Calculations on the Y_Ge defect in zinc-blende Ge0.5Si0.5 with r2SCAN with HSE06 band edges yield a zero phonon line (electron capture at charge 0) of 0.69 eV, a relaxation energy (electron capture at charge 0) of 0.20 eV, a mean phonon energy (electron capture at charge 0) of 22 meV, a lower bound on the Huang Rhys factor (electron capture at charge 0) of 9.4, a classical barrier to nonradiative capture (electron capture at charge 0) of 0.29 eV and an emission peak if radiative (electron capture at charge 0) of 0.49 eV.